DFT results

monoclinic Al2SSe (P21/m, #11) by PBE+D3(BJ) → mean distance from the Al site to its 4 nearest neighbours 2.443 Å
Al3As2Sb (Cm) by r2SCAN → mean distance from the Al site to its 4 nearest neighbours 2.534 Å
monoclinic Al6N5P (Cm, #8) by PBE → mean distance from the Al site to its 4 nearest neighbours 1.991 Å
monoclinic AlCuSSe (Cc, #9) by PBEsol → mean distance from the Al site to its 4 nearest neighbours 2.341 Å
monoclinic Al3AsP2 (Cc, #9) by PBEsol → mean distance from the Al site to its 4 nearest neighbours 2.399 Å
Al5PAs4 (Cm) by r2SCAN → mean distance from the Al site to its 4 nearest neighbours 2.441 Å
InAl5N6 (Cm) by r2SCAN → mean distance from the Al site to its 4 nearest neighbours 1.907 Å
monoclinic Al6AsP5 (Cm, #8) by PBE → mean distance from the Al site to its 4 nearest neighbours 2.467 Å
monoclinic AlAs2Ga (Cm, #8) by PBEsol → mean distance from the Al site to its 4 nearest neighbours 2.457 Å
monoclinic Al6SSe3Te2 (Cm, #8) by r2SCAN+D3(BJ) → mean distance from the Al site to its 4 nearest neighbours 2.514 Å
monoclinic AlO3Sc (C2/m, #12) by PBE → mean distance from the Al site to its 4 nearest neighbours 1.797 Å
Al5P4As (Cm) by r2SCAN → mean distance from the Al site to its 4 nearest neighbours 2.387 Å
monoclinic AlGa5N6 (Cm, #8) by PBE → mean distance from the Al site to its 4 nearest neighbours 1.916 Å
monoclinic AlAuO3 (C2/c, #15) by PBE → mean distance from the Al site to its 4 nearest neighbours 1.897 Å